{"compound": "Cs2Mn3Te4", "space_group": "Ibam", "method": "r2SCAN+rVV10", "m_h* (∥ c) [m0]": 2.6, "hole mass along the a-axis [m0]": 2.9, "m_h* along b [m0]": 3.2}
{"compound": "Cs2AgPdO4", "space_group": "Amm2", "method": "DFT (r2SCAN)", "hole mass along the a-axis [m0]": 1.7, "m_h* along b [m0]": 18, "m_h* (∥ c) [m0]": 20}